First-principles data

Heusler Fe$_{2}$CrSi
functional: r2SCAN meta-GGA
CBM effective mass: 2.80 mₑ

Fe$_{3}$GaN in Cmcm, #63
functional: r2SCAN+SOC
m$_{L}$(Ga) with spins along the a direction: -0.001 Bohr magnetons
Ga orbital moment for magnetization along the b axis: -0.003 Bohr magnetons

PdGa (110)/rhombohedral GeTe (11-20)
functional: r2SCAN+rVV10 with HSE06 band edges
remark: this method failed a lab check: a barrier's change between two metals on one substrate
hole Schottky barrier: -0.19 eV

AuGeP in R3m, #160
functional: r2SCAN meta-GGA
principal EFG component V$_{zz}$ at the Au site: -58.8 ×10²¹ V/m²
EFG asymmetry parameter η at the Au site: 0.00
Au quadrupolar coupling magnitude: 778 MHz
highest ν$_{NQR}$(Au): 389 MHz

SrTiO$_{3}$ in R-3c, #167, Co-for-Ti substitution (CoTi), defect formation energy minimized over growth conditions
functional: r2SCAN with HSE06 band edges
remark: further charges may be stable; By its imaginary polar vibration the perfect crystal would distort at 0 K, and these numbers are for the undistorted form
energy of formation for net charge +3 with the electron chemical potential at the VBM: -0.98 eV
energy of formation for net charge +2 with the electron chemical potential at the VBM: -1.22 eV
energy of formation for net charge +1 with the electron chemical potential at the VBM: -0.43 eV

Ca$_{4}$IrIn in C2/c, #15, Mössbauer hyperfine parameters of 193Ir
functional: r2SCAN meta-GGA
quadrupole splitting ΔE$_{Q}$ of Ir: -6.15 mm/s
principal EFG component V$_{zz}$ at the Ir site: -39.9 ×10²¹ V/m²
EFG asymmetry parameter η at the Ir site: 0.07

SrIrGa$_{3}$Al in Pmma, #51
functional: r2SCAN meta-GGA
Ir quadrupolar coupling magnitude: 82.5 MHz
highest ν$_{NQR}$(Ir): 41.7 MHz

Nb$_{2}$RuB$_{2}$ in P4/mnc, #128
functional: r2SCAN meta-GGA
lowest plasmon energy ħω_pl: 23.49 eV
hyperbolic bandwidth: 0.00 eV